beryllium tantalum vanadium carbide Be2TaVC2 in P-6m2, No. 187 by MACE-MPA-0 (machine-learned potential) => bulk modulus K 301 GPa
nickel by PET-OMat-S (machine-learned potential) => bulk modulus K 207 GPa; vs experiment: bulk modulus 186 GPa (300 K)